Calculated properties

Within r²SCAN, La₂Zn₇In (space group #115) is found to have a λ of 0.67, a share of the total EPC constant due to the three lowest-frequency phonon branches of 30 %, a superconducting transition temperature of 2.4 K, a Tc (anisotropic) of 2.6 K, a McMillan superconducting critical temperature of 2.7 K and a Tc (Allen-Dynes) of 2.8 K. Within r²SCAN, LaNiGe₂ (space group #63) is found to have a λ of 0.40, a share of the total EPC constant due to the three lowest-frequency phonon branches of 18 %, a superconducting transition temperature of 0.30 K, a Tc (anisotropic) of 0.41 K, a McMillan superconducting critical temperature of 0.34 K and a Tc (Allen-Dynes) of 0.34 K. BaZnSi (space group #194) was studied in r²SCAN, where its λ equals 0.22, its share of the total EPC constant due to the three lowest-frequency phonon branches equals 19 %, its superconducting transition temperature equals 0.00 K, its Tc (anisotropic) equals 0.00 K, its phonon-enhanced Sommerfeld coefficient equals 1.8 mJ/(K² mol of formula units) and its N_↑(EF) + N_↓(EF) equals 0.21 per eV per atom. La₁₀Sn₄O₃ (space group #139) was studied in r²SCAN, where its λ equals 0.69, its share of the total EPC constant due to the three lowest-frequency phonon branches equals 11 %, its superconducting transition temperature equals 2.9 K, its Tc (anisotropic) equals 3.0 K, its McMillan superconducting critical temperature equals 3.2 K and its Tc (Allen-Dynes) equals 3.3 K. Y₂AgAu₃Al₄ (space group #115) was studied in PBEsol+SOC, where its λ equals 0.41, its share of the total EPC constant due to the three lowest-frequency phonon branches equals 22 %, its superconducting transition temperature equals 0.25 K, its Tc (anisotropic) equals 0.26 K, its McMillan superconducting critical temperature equals 0.30 K and its Tc (Allen-Dynes) equals 0.30 K. TbPtSn (space group #62) was studied in r²SCAN, where its λ equals 0.47, its share of the total EPC constant due to the three lowest-frequency phonon branches equals 17 %, its Tc (superconducting, no 4f moments) equals 0.50 K, its anisotropic superconducting Tc neglecting 4f magnetic moments equals 0.54 K, its McMillan Tc neglecting 4f magnetic moments equals 0.57 K and its critical temperature Tc from the Allen–Dynes formula with the 4f electrons treated as nonmagnetic equals 0.58 K. TaRh₂Zn (space group #139) was studied in PBEsol+SOC, where its λ equals 0.23, its share of the total EPC constant due to the three lowest-frequency phonon branches equals 50 %, its superconducting transition temperature equals 0.00 K, its Tc (anisotropic) equals 0.00 K, its phonon-enhanced Sommerfeld coefficient equals 3.6 mJ/(K² mol of formula units) and its N_↑(EF) + N_↓(EF) equals 0.31 per eV per atom. Within PBEsol+SOC, BaSn₃ (space group #194) is found to have a λ of 0.58, a share of the total EPC constant due to the three lowest-frequency phonon branches of 28 %, a superconducting transition temperature of 1.2 K, a Tc (anisotropic) of 1.2 K, a McMillan superconducting critical temperature of 1.4 K and a Tc (Allen-Dynes) of 1.4 K. Within r²SCAN, TiTa₃C₄ (space group #221) is found to have a λ of 0.64, a share of the total EPC constant due to the three lowest-frequency phonon branches of 28 %, a superconducting transition temperature of 5.2 K, a Tc (anisotropic) of 5.6 K, a McMillan superconducting critical temperature of 6.2 K and a Tc (Allen-Dynes) of 6.4 K. FeNi₃ (space group #139) was studied in GGA-PBEsol, where its electron-phonon coupling strength in the minority spin channel equals 0.43 and its transport EPC parameter in the minority spin channel equals 0.52. Within GGA-PBEsol, LuFe₄B (space group #191) is found to have an electron-phonon coupling strength in the minority spin channel of 0.66 and a transport EPC parameter in the minority spin channel of 0.66. Within r²SCAN, Y₄Pd₃Cu (space group #25) is found to have a λ of 0.31, a share of the total EPC constant due to the three lowest-frequency phonon branches of 25 %, a superconducting transition temperature of 0.00 K, a Tc (anisotropic) of 0.00 K, a phonon-enhanced Sommerfeld coefficient of 16 mJ/(K² mol of formula units) and a N_↑(EF) + N_↓(EF) of 0.66 per eV per atom. SrPtIn₂ (space group #63) was studied in PBEsol+SOC, where its λ equals 0.31, its share of the total EPC constant due to the three lowest-frequency phonon branches equals 25 %, its superconducting transition temperature equals 0.00 K, its Tc (anisotropic) equals 0.00 K, its phonon-enhanced Sommerfeld coefficient equals 5.3 mJ/(K² mol of formula units) and its N_↑(EF) + N_↓(EF) equals 0.43 per eV per atom. Mo₃S₄ (space group #148) was studied in r²SCAN, where its λ equals 1.32, its share of the total EPC constant due to the three lowest-frequency phonon branches equals 25 %, its superconducting transition temperature equals 16 K, its Tc (anisotropic) equals 16 K, its McMillan superconducting critical temperature equals 16 K and its Tc (Allen-Dynes) equals 17 K. In experiments on it, the superconducting temperature is 1.6 K (PbMo6S8 type). Hf₄GaGe (space group #97) was studied in r²SCAN, where its λ equals 0.34, its share of the total EPC constant due to the three lowest-frequency phonon branches equals 20 %, its superconducting transition temperature equals 0.00 K, its Tc (anisotropic) equals 0.00 K, its phonon-enhanced Sommerfeld coefficient equals 12 mJ/(K² mol of formula units) and its N_↑(EF) + N_↓(EF) equals 0.61 per eV per atom. Within PBEsol+SOC, rock-salt YBi is found to have a λ of 0.14, a share of the total EPC constant due to the three lowest-frequency phonon branches of 41 %, a superconducting transition temperature of 0.00 K, a Tc (anisotropic) of 0.00 K, a phonon-enhanced Sommerfeld coefficient of 1.0 mJ/(K² mol of formula units) and a N_↑(EF) + N_↓(EF) of 0.19 per eV per atom.